Simulation summary

According to DFT (PBEsol), orthorhombic ordered In0.2Ga0.2Al0.6Sb (space group Imm2) has a calculated min. direct gap of 0.584 eV.
At the rVV10 level, Zr3TiP2Se4 (space group Pm) shows a compression modulus of 51 GPa.
At the hybrid DFT (HSE06) level, ZnLaYAl (space group F-43m) (remark: without LO-TO splitting) shows a maximum zone-center phonon frequency (no LO-TO splitting) of 219 cm^-1.
According to PET-OMat-S+D3(BJ) (machine-learned potential), ScInSb2Se6 (space group Pm) has an average volume per atom of 25.8 Å3/atom.